First-principles data

With LDA, we obtain for a sheet of IrAsI (+3% biaxial strain in its plane) a theoretical VBM–CBM gap of 0.00 eV.

As measured, unstrained Mg2Sn (antifluorite, Fm-3m) has a band gap of 0.35 eV (at 0 K). With revTPSS, we obtain for Mg2Sn (space group No. 194) (using the Ti2Sn cell parameters) a theoretical VBM–CBM gap of 0.00 eV.